DFT results

gas-phase reaction SeCl(NCO) → SeCl + NCO by a collision-limit estimate on PBE0-D3(BJ) (remark: not checked against measurements) → upper limit of log10 k∞ (k∞ in s⁻¹) at 200 °C -10.2, upper limit of log10 k∞ (k∞ in s⁻¹) at 300 °C -5.5, upper limit of log10 k∞ (k∞ in s⁻¹) at 400 °C -2.1
amorphous HfO2 with 6.7 OH/nm², hexafluoroacetylacetone (enol) adsorbed, 1.19 nm² surface unit cell by r2SCAN+rVV10 (remark: one patch of a glass that a learned potential made) → minimum O(molecule)–Hf(surface) distance 2.44 angstrom, net Bader charge of the adsorbed molecule -0.04 e
hexagonal tantalum nitride (TaN) (P-6m2), He bound to the N vacancy by r²SCAN (remark: not checked against measurements) → base-10 logarithm of the number of vacancies per host atom needed to bind half of the helium atoms at 100 °C -22.5, base-10 logarithm of the number of vacancies per host atom needed to bind half of the helium atoms at 400 °C -13.1, base-10 logarithm of the number of vacancies per host atom needed to bind half of the helium atoms at 800 °C -8.8
clean TiN (100) facet, bis(ethylcyclopentadienyl)ruthenium adsorbed on a full inhibitor layer of HCOOH (bound by HCOOH → CHO2* + ½ H2; 5.6 per nm²), 1.78 nm² surface unit cell by transition-state theory on r2SCAN+rVV10 (remark: not checked against measurements; with estimated vibrations) → kB T² d ln k_des/dT for molecular desorption at 250 °C 0.73 eV, log10(ν_des / s⁻¹) for desorption of the intact molecule at 250 °C 18.2, log10(k_des/s⁻¹) for molecular desorption at 150 °C 9.5, log10(k_des/s⁻¹) for molecular desorption at 250 °C 11.2, log10(k_des/s⁻¹) for molecular desorption at 350 °C 12.3
β-Si3N4(0001) termination carrying 6.0 NH2 + 6.0 NH per nm², C atom (bonded to 3 H and C; one of 3 alike) of intact adsorbed AlEt3, coverage 0.67 × 10¹⁴ cm⁻² by PBEsol ΔSCF on r2SCAN+rVV10 geometries (remark: not checked against measurements) → EB(C 1s) − EB(C 1s of C bonded to 3 H and C in gaseous AlEt3) -2.08 eV
amorphous InGaZnO4 (a-InGaZnO4), Ga atom (bonded to 4 O; 2.51 Å from the defect) at interstitial H (charge -1; as a hydroxyl; nearest metals Zn at 2.4 Å, Zn at 2.5 Å, Ga at 2.5 Å, Ga at 2.5 Å and In at 2.8 Å) by HSE06 on r2SCAN geometries (remark: such values missed their lab check; a learned potential made the glass; metals trap two of the electrons, and in HSE06 such forms are almost never as stable as charge +1) → ⁷¹Ga QCC (C_Q) 12.6 MHz
aqueous cleavage of the Si-O bond of Si(CH3)3-OSi(OH)3 (a cluster model of a silylated oxide or low-k film) by water (helped by F⁻), extra explicit H2O: 3, etchant: 1 mol/L, pathway: direct, no adduct by PBE0-D3(BJ)/SMD//B3LYP-D4 (remark: this method missed its lab check) → Gibbs free energy of the reactant complex relative to the separated reactants at 25 °C 5.5 kJ mol⁻¹, Gibbs energy of the transition state relative to the separated reactants (Si-O forms, Si-O breaks and H transfer, 25 °C) 114.7 kJ/mol, Gibbs free energy change from the separated reactants to the product complex at 25 °C 19.7 kJ mol⁻¹
gaseous GeMe(NH2)3, name: triamino(methyl)germane by binary-encounter-Bethe (BEB) theory on Hartree-Fock orbitals with an ωB97M-V threshold (remark: not checked against measurements) → 70 eV total electron ionisation (EI) cross-section 13.6 Å², 100 eV total electron ionisation (EI) cross-section 13.3 Å², 200 eV total electron ionisation (EI) cross-section 10.6 Å², 500 eV total electron ionisation (EI) cross-section 6.25 Å², 1000 eV total electron ionisation (EI) cross-section 3.79 Å²
initially bare Ru(0001), after adsorbing 7.9 F per nm², reaction F(g) → F(surface), 0.76 nm² cell by RPBE//r2SCAN+rVV10 (remark: r2SCAN+rVV10 missed its lab check) → mean energy change of the reaction on going from zero to this coverage -3.65 eV
AlN (wurtzite), Zn content 33.3% and Ta content 16.7% of cation sites, fully relaxed, single Al24Zn16Ta8N48 SQS, single domain by HSE (remark: not checked against measurements; linear only in small strains) → elastic stiffness constant C11 295 GPa, elastic stiffness constant C12 130 GPa, elastic stiffness constant C13 103 GPa, elastic stiffness constant C33 202 GPa, elastic stiffness constant C44 83 GPa
GaN (wurtzite), Be content 16.7% and Zr content 16.7% of cation sites, fully relaxed, single Ga32Be8Zr8N48 SQS, single domain by r2SCAN+rVV10 (remark: not checked against measurements) → elastic stiffness constant C11 299 GPa, elastic stiffness constant C12 137 GPa, elastic stiffness constant C13 121 GPa, elastic stiffness constant C33 283 GPa, elastic stiffness constant C44 85 GPa
zinc-blende Ge0.5Si0.5, fluorine interstitial defect, modeled as ordered, charge state q = -1 by HSE → d(F–Ge) for the 4th–6th nearest Ge atoms 2.93 angstrom, bond-stretching force constant k between F and its 4th through 6th closest Ge atoms 0.7 eV/Å²
wurtzite zinc oxide, lithium at the zinc position, lowest-energy configuration for each charge state by DD-r2SCAN (remark: not checked against measurements) → P_min (q = -1, EF at VBM), lowest principal value of the elastic dipole tensor Pij (P > 0 for expansion) -3.7 eV, second-largest principal value of the elastic dipole tensor Pij at q = -1 with the Fermi level at the valence band edge (positive sign for expansion) -3.7 eV, largest principal value of the elastic dipole tensor in charge state -1 with the Fermi level at the VBM (positive for lattice expansion) -3.2 eV
periclase (magnesium oxide), copper at the magnesium position by HSE (remark: this method missed its lab check) → q_max (stable charge states) 1 e, lower limit of the stable charge states -1 e
ferroelectric orthorhombic phase of HfO2 with 6.25% Si on cation sites, the dopants filling neighbouring cation layers perpendicular to [010] one after another, zero external stress, Hf30Si2O64 periodic cell, one domain, index 1 for the long axis and 3 for the polar axis, pointing along P relative to fluorite by r2SCAN+rVV10 (remark: linear only in small strains) → frozen-ion piezoelectric constant e33 0.56 C m⁻², e33 − e33^(0), with e33^(0) the clamped-ion term -2.54 C m⁻², clamped-ion component C33 of the elastic tensor 470 GPa
the reaction hfac* + HCOOH* → Hhfac* + HCOO* on Rh(111), Hhfac: hexafluoroacetylacetone (enol), hfac: hexafluoroacetylacetonate by harmonic transition-state theory on RPBE//rev-vdW-DF2 (remark: a lower minimum lies just before the saddle) → log10 of the site-normalized forward rate constant in s⁻¹ at unit coverages, 200 °C 11.2, log10 of the site-normalized forward rate constant in s⁻¹ at unit coverages, 300 °C 11.3, log10 of the site-normalized forward rate constant in s⁻¹ at unit coverages, 400 °C 11.4
densified SiO2 glass, one H2O molecule, bottleneck of one cell, ring = 6 Si + 6 O, d(bottleneck center–nearest atom) = 2.13 Å in the unperturbed host, guest–host d_min = 1.92 Å for H···O by r2SCAN on r2SCAN+rVV10 geometries (remark: not checked against measurements; the glass is a bond-switching model) → gas permeation barrier, taken as the maximum insertion energy along the easiest path through the glass with respect to the free gas 1.37 eV, diffusion barrier (highest point on the lowest-barrier path through the glass, relative to the lowest-energy site) 1.53 eV
zinc-blende gallium arsenide, manganese at the gallium position, RTA at 300 K, q = -1, S = 5/2, n_def = 1×10²⁰ cm⁻³, without phonon–carrier scattering by PBEsol (partly with r2SCAN force constants) + T-matrix and Boltzmann transport (remark: the same calculation in r2SCAN missed its lab check on dopants that give free carriers; the defect's scattering is probably a little low; leaves out scattering by the defect's spin or reorientation) → frequency at which the cumulative κL reaches 50% of its total 1.4 THz, MFP below which phonons contribute 50% of the lattice thermal conductivity 200 nm
tetragonal tungsten disilicide, monocrystalline with (001) top facet, current flow in the plane of that facet and normal to [100], zero surface specularity by r2SCAN + a Boltzmann size-effect model (remark: not checked against measurements; its bulk resistivity comes from a calculation that missed its lab check) → electrical resistivity as a 5 nm thin film at 295 K 23.3 micro-ohm cm, electrical resistivity as a 10 nm thin film at 295 K 18.9 micro-ohm cm, electrical resistivity as a 20 nm thin film at 295 K 16.4 micro-ohm cm
HCl on CO-precovered Ir(111) (5.8 CO/nm²), 1.03 nm² surface supercell by r2SCAN+rVV10//rev-vdW-DF2 (remark: the same calculation in rev-vdW-DF2 missed its lab check on clean surfaces; it binds differently on the clean surface) → adsorption energy difference from the bare surface (positive if weaker) 0.04 eV
CH3Cl(ads) → CH3(ads) + Cl(ads) on the Ni(111) surface by harmonic transition-state theory on optB88-vdW//rev-vdW-DF2 (remark: the same calculation in rev-vdW-DF2 missed its lab check on barriers) → log10 k_fwd (s⁻¹) at 200 °C 8.2, log10 k_fwd (s⁻¹) at 300 °C 9.2, log10 k_fwd (s⁻¹) at 400 °C 9.9, common logarithm of the rate constant of the back reaction in s⁻¹ per site, at 300 °C and unit coverages -2.0, log₁₀ of the surface reaction probability per collision from the gas phase at 300 °C -1.5
gas-phase reaction AlMe2(OtBu) → AlMe2(OH) + Me2C=CH2 by transition-state theory on PBE0-D3(BJ) (remark: not checked against measurements) → log10 of the HPL rate constant k∞ in s⁻¹ at 200 °C -13.9, log10 of the HPL rate constant k∞ in s⁻¹ at 300 °C -9.1, log10 of the HPL rate constant k∞ in s⁻¹ at 400 °C -5.7
clean GaAs(111)B(2×2) slab, neutral C atom on As's site, surface cell area 1.66 nm² by rev-vdW-DF2//r2SCAN+rVV10 (remark: r2SCAN+rVV10 missed its lab check) → segregation energy from the fifth atomic layer to an adatom's place (negative if favourable) 0.72 eV, segregation energy from the fifth atomic layer to the top atomic layer (a site that bears an adatom) (negative if favourable) 0.11 eV, segregation energy from the fifth atomic layer to the top atomic layer (a threefold site) (negative if favourable) 0.59 eV, fifth-to-third atomic layer segregation energy ΔE_seg (negative when energetically favored) -0.27 eV
orthorhombic Sc3RhC4 (Immm), r2SCAN-optimized geometry with lattice parameters a < b < c by LAK + Boltzmann transport with a constant mean free path (remark: not checked against measurements; the lattice has imaginary phonons at 295 K in one or more functionals) → [ρ(B) − ρ(0)]/ρ(0) (orbital, B ⊥ J, mean of three axes, Bλ = 100 T nm) 0.64 %, [ρ(B) − ρ(0)]/ρ(0) (orbital, B ⊥ J, mean of three axes, Bλ = 1000 T nm) 26 %, three-axis-averaged longitudinal orbital magnetoresistance at Bλ = 100 T·nm 0.17 %, three-axis-averaged longitudinal orbital magnetoresistance at Bλ = 1000 T·nm 4.1 %
Pca2_1 Hf0.5Zr0.5O2 (111) slab in vacuum (8 cation layers), spontaneous polarization along c, Hf/Zr/Hf/Zr plane sequence, 1 OH⁻/45 Å² added to the + face, 1 H⁺/45 Å² to the − face by one-shot HSE06 on r2SCAN+rVV10 orbitals and geometries (remark: not checked against measurements; sensitive to the arrangement of H; the k-mesh can miss a band edge) → ionization energy (IE) of the surface toward which the polarization points 7.35 eV, IP on the negative side of the polarization 6.55 eV, electron affinity of the positive polar surface 2.20 eV, electron affinity E_vac − EC on the side with negative bound polarization charge 1.41 eV, calculated energy band gap (counting any surface states) 5.14 eV
aqueous C2H3O2⁻, singlet; ligand, in any protonation state: acetate by ωB97M-V/SMD//B3LYP-D4 with 12 explicit outer waters → mean net charge of the outer water shell from IAO population analysis -0.39 e
the reaction Mo(cyclo[CCHCHCHCH])(CO)2(NO)* → Mo(CO)2(NO)* + cyclo[CCHCHCHCH]* on Mo(110) by harmonic transition-state theory on optB88-vdW//rev-vdW-DF2 (remark: the same calculation in rev-vdW-DF2 missed its lab check on barriers; a ligand is bound by another atom than usual; the barrier may be far too high, as the path may not begin at the reactant's lowest pose; DFT didn't follow the whole path) → log10 k_fwd (s⁻¹) at 200 °C -13.3, log10 k_fwd (s⁻¹) at 300 °C -8.3, log10 k_fwd (s⁻¹) at 400 °C -4.8
bare RuAl(110), surface Ru atom (bonded to 6 Al and 4 Ru, and to Cl and Hf of the adsorbate; 0.2 Å above the adsorbate-free surface's top heavy atom) beside reacted HfCl4 (split into Cl3Hf (on Al and Ru) and Cl (on Al and Ru)), coverage 1.00 per nm² by r2SCAN+rVV10 (remark: other products may be lower) → d_min(Ru–Al) 2.55 angstrom, max. Ru-Al bond distance 2.68 angstrom, lower end of the Ru–Ru bond-length range 2.98 angstrom, largest bonded Ru–Ru distance 3.10 angstrom, bond length between surface Ru and adsorbate Cl 2.49 angstrom, bond length between surface Ru and adsorbate Hf 3.11 angstrom
wurtzite aluminum nitride, vacancy–vacancy defect pair (V_N–V_Al), charge +3, spin 3/2, about Cs symmetry, nucleus: Al with 4 N at 1.87 to 1.88 Å, 1.88 Å from the atom with the most spin, mean of 2 alike by PBEsol on HSE06 geometries (remark: a state with opposed spins is lower; the ground state is unsure) → ²⁷Al nuclear quadrupole coupling constant (NQCC) -2.27 MHz, atomic spin population (Voronoi partitioning) 0.003 electrons
Co(0001) (clean surface), inhibitor layer of acetic acid (bound by AcOH → C2H3O2* + ½ H2), 1.47 nm² surface unit cell by optB88-vdW//r2SCAN+rVV10 (remark: r2SCAN+rVV10 missed its lab check on layers' densities and losses) → stepwise reaction energy per added molecule for a coverage increase from 4.8 to 5.4 molecules/nm² -1.21 eV, stepwise reaction energy per added molecule for a coverage increase from 5.4 to 6.1 molecules/nm² -1.03 eV, stepwise reaction energy per added molecule for a coverage increase from 6.1 to 6.8 molecules/nm² -0.43 eV, stepwise reaction energy per added molecule for a coverage increase from 6.8 to 7.5 molecules/nm² -0.09 eV
Pca2₁ ZrO2 with 3.12% Ce on the cation sites, no applied stress, one quasirandom Zr31CeO64 supercell, single-domain homogeneous reversal, Pbcm-mediated, O crossing from one side of the cation planes to the other by r²SCAN (remark: not checked against measurements) → polarisation switching barrier 141.8 meV per formula unit, energy of the polarization-reversed state with respect to the starting state, for a fixed dopant arrangement -0.1 meV per formula unit, spontaneous polarisation along c, taken as half the switched charge 68.7 μC/cm2
an isolated pair of neutral Mg and Br atoms, lowest electronic state found, relative to the separate atoms by scalar-relativistic LDA (remark: not checked against measurements) → energy relative to the separated atoms at R = 0.5 Å 861.7 eV, energy relative to the separated atoms at R = 0.7 Å 292.5 eV, energy relative to the separated atoms at R = 0.8 Å 176.4 eV, energy relative to the separated atoms at R = 0.9 Å 111.8 eV, energy relative to the separated atoms at R = 1 Å 74.07 eV, energy relative to the separated atoms at R = 1.1 Å 50.46 eV